ordered Ga0.5Al1.5NAs [R3m, #160] by PBEsol => calculated band gap 0.00 eV
TaZn2 [P6_3/mmc, #194] by PBE => volume 15.0 Å³/atom